* Pd6Au3In2Sb in Immm: LDA calculated electronic band gap 0.00 eV
* Sc$_8$SeSi$_3$Te$_4$ in R$\bar{3}$m, tungsten incorporated on the scandium sublattice (next to 3 Si and 3 Te), 1 out of 16: r²SCAN lattice parameter a 7.939 Å, unit cell dimension c 19.96 Å, average distance from the impurity site to the 6 nearest atoms 2.767 Å, per-atom volume change ΔV/V$_0$ -1.539 %
* scandium zirconium nitride (ScZrN$_2$) in R$\bar{3}$m, (11$\bar{2}$0) face, 9.6 Å thin film: GGA-PBEsol electron work function 2.56 eV
* ordered Ag$_2$S$_{0.5}$Se$_{0.5}$ in P4mm, mercury incorporated on the silver sublattice, 1 out of 16: GGA-PBEsol (remark: doubtful: the moment doesn't fit the electron count, so bands are partly filled on this k-mesh) net μ$_{spin}$ per cell 0.599 μB, largest on-site spin moment 0.093 μB